Calculated properties

## Mg7In (I4/mmm)
r²SCAN results
In 5s projected DOS at the Fermi level (states/eV per In atom): 0.047
In 5p projected DOS at the Fermi level (states/eV per In atom): 0.52

## Ba4Bi3MgO12 (Im-3m)
r²SCAN results
unscreened plasma frequency: 2.35 eV
root mean square (RMS) electron velocity on the Fermi surface: 6.46 ×10⁵ m/s
product of electrical resistivity ρ and carrier mean free path λ: 57.5 ×10⁻¹⁶ Ω m²